First-principles data

Q: What does CCSD(T)//ωB97X-D3(BJ) give for the reaction TaI$_3$(g) + e⁻ → TaI$_2$⁺(g) + I(g) + 2e⁻ (remark: not checked against measurements; includes a large, rough spin-orbit shift; a ground state's spin is unsure)?
A: The 0 K thermochemical threshold energy is 10.64 eV.

Q: What does B2GP-PLYP-D3(BJ)//ωB97X-D3(BJ) give for the gas-phase reaction e + Mo(CO)3(NH3) → NH3⁺ + Mo(CO)3 + 2e (remark: not checked against measurements)?
A: The 0 K thermochemical threshold energy is 11.42 eV.

Task: estimate the B2GP-PLYP-D3(BJ)//ωB97X-D3(BJ) result for the gas-phase dissociative ionization e⁻ + GeMe2Et → GeMeEt⁺ + CH3 + 2 e⁻ (remark: not checked against measurements).
Answer: 0 K thermochemical threshold energy 9.70 eV

Q: What does CCSD(T)//ωB97X-D3(BJ) give for O⁻ production by DEA to gas-phase CrO$_2$(OH)$_2$ with CrO(OH)$_2$ as the neutral fragment (remark: not checked against measurements; some of this molecule's thresholds have a large triples correction)?
A: The 0 K thermochemical threshold energy is 3.46 eV.

Q: What does B2GP-PLYP-D3(BJ)//ωB97X-D3(BJ) give for the gas-phase ion-pair formation e⁻ + SiH2(SMe) → SiH(SMe)⁺ + H⁻ + e⁻ (remark: not checked against measurements)?
A: The 0 K thermochemical threshold energy is 10.09 eV.

Task: estimate the CCSD(T)//ωB97X-D3(BJ) result for dissociative electron ionisation of an isolated WF molecule into W⁺, neutral F and 2 outgoing electrons (remark: not checked against measurements; includes a large, rough spin-orbit shift).
Answer: 0 K thermochemical threshold energy 12.98 eV

Task: estimate the r2SCAN-D4//ωB97X-D3(BJ) result for the gas-phase dissociative ionization e⁻ + SiMeBr3 → SiBr3 + CH3⁺ + 2 e⁻ (remark: not checked against measurements).
Answer: 0 K thermochemical threshold energy 13.65 eV

Q: What does ωB97M-V//ωB97X-D3(BJ) give for the gas-phase ion-pair formation e⁻ + Si(SiMe3)Cl3 → Si(SiMe3)Cl2⁺ + Cl⁻ + e⁻ (remark: not checked against measurements)?
A: The 0 K thermochemical threshold energy is 7.71 eV.

Q: What does ωB97M-V//ωB97X-D3(BJ) give for the gas-phase dissociative ionization e⁻ + ZrCl2(NMe2)2 → ZrCl2(NMe2)⁺ + NMe2 + 2 e⁻ (remark: not checked against measurements)?
A: The 0 K thermochemical threshold energy is 10.60 eV.

Task: estimate the ωB97M-V//ωB97X-D3(BJ) result for Cl⁻ production by DEA to gas-phase CClBr with CBr as the neutral fragment (remark: not checked against measurements).
Answer: 0 K thermochemical threshold energy -0.16 eV

Task: estimate the PBE0-D3(BJ)//ωB97X-D3(BJ) result for the gas-phase dissociative ionization e⁻ + ZrCl4(PMe3) → ZrCl4 + PMe3⁺ + 2 e⁻ (remark: not checked against measurements).
Answer: 0 K thermochemical threshold energy 8.68 eV

Task: estimate the r2SCAN-D4//ωB97X-D3(BJ) result for the gas-phase DEA reaction RhOCl2 + e⁻ → RhCl2 + O⁻ (remark: not checked against measurements).
Answer: 0 K thermochemical threshold energy 2.56 eV

Q: What does ωB97M-V//ωB97X-D3(BJ) give for the gas-phase dissociative electron attachment e⁻ + InMe(OH) → In(OH)⁻ + CH3 (remark: not checked against measurements)?
A: The 0 K thermochemical threshold energy is 0.63 eV.

Q: What does ωB97M-V//ωB97X-D3(BJ) give for the formation of the Hf(NCO)$_2$⁺/NCO⁻ ion pair in electron collisions with free Hf(NCO)$_3$ molecules (remark: not checked against measurements)?
A: The 0 K thermochemical threshold energy is 8.91 eV.

Task: estimate the ωB97M-V//ωB97X-D3(BJ) result for the gas-phase ion-pair formation e⁻ + CH3OO → O2⁻ + CH3⁺ + e⁻ (parent molecule: methylperoxyl radical) (remark: not checked against measurements).
Answer: 0 K thermochemical threshold energy 10.70 eV

Task: estimate the B2GP-PLYP-D3(BJ)//ωB97X-D3(BJ) result for the gas-phase dissociative ionization e⁻ + TaEt → Ta⁺ + C2H5 + 2 e⁻ (remark: not checked against measurements; an atom's spin-orbit lowering may be too small).
Answer: 0 K thermochemical threshold energy 9.94 eV